Computed values

With GGA-PBE, we obtain for Al substituting for Si in monoclinic GeSi₂O₆ [No. 5] (12.5% Al doping) a calculated widest gap near the Fermi level of 4.184 eV and a calculated gap between filled and empty levels of 0.021 eV.
With r2SCAN meta-GGA, we obtain for a neutral Se vacancy in rhombohedral LuTlSe₂ [No. 166] (calculated in a cell of 28 atoms) a calculated widest gap near the Fermi level of 0.861 eV and a calculated gap between filled and empty levels of 0.656 eV.